Calculations on the gas-phase ion-pair formation e⁻ + BMeCl2 → BMeCl⁺ + Cl⁻ + e⁻ with r2SCAN-D4//ωB97X-D3(BJ) (remark: not checked against measurements) yield a minimum energy thermochemically required for the reaction at 0 K of 8.30 eV. Calculations on the gas-phase ion-pair formation e⁻ + PO2 → PO⁺ + O⁻ + e⁻ with PBE0-D3(BJ)//ωB97X-D3(BJ) (remark: not checked against measurements) yield a minimum energy thermochemically required for the reaction at 0 K of 12.39 eV. Calculations on the gas-phase dissociative electron attachment e⁻ + SiH3(dmp) → SiH3⁻ + dmp (dmp: 3-dimethylaminopropyl) with B2GP-PLYP-D3(BJ)//ωB97X-D3(BJ) (remark: not checked against measurements) yield a minimum energy thermochemically required for the reaction at 0 K of 2.36 eV. Calculations on the gas-phase ion-pair formation e⁻ + dmap → (CH3)2NCH2C(O)CH3⁺ + H⁻ + e⁻ (parent molecule: 1-dimethylamino-2-propoxyl radical) with PBE0-D3(BJ)//ωB97X-D3(BJ) (remark: not checked against measurements) yield a minimum energy thermochemically required for the reaction at 0 K of 7.60 eV. Calculations on the gas-phase dissociative electron attachment e⁻ + AsI3 → AsI2⁻ + I with PBE0-D3(BJ)//ωB97X-D3(BJ) (remark: not checked against measurements; a ground state's spin is unsure) yield a minimum energy thermochemically required for the reaction at 0 K of -0.07 eV. With ωB97M-V//ωB97X-D3(BJ), we obtain for the gas-phase dissociative ionization e⁻ + BMeBr2 → BMeBr⁺ + Br + 2 e⁻ (remark: not checked against measurements) a minimum energy thermochemically required for the reaction at 0 K of 10.88 eV. With ωB97M-V//ωB97X-D3(BJ), we obtain for the gas-phase dissociative ionization e⁻ + Hnacnac → CH3NC(CH3)CHC(CH3)NH + CH3⁺ + 2 e⁻ (parent molecule: N,N'-dimethyl-2,4-pentanediimine (enamine)) a minimum energy thermochemically required for the reaction at 0 K of 12.86 eV. With CCSD(T)//ωB97X-D3(BJ), we obtain for gas-phase Y(NH$_{2}$)$_{2}$⁺ production via e⁻ + Y(NH$_{2}$)$_{3}$ → Y(NH$_{2}$)$_{2}$⁺ + NH$_{2}$ + 2e⁻ (remark: not checked against measurements) a minimum energy thermochemically required for the reaction at 0 K of 9.73 eV.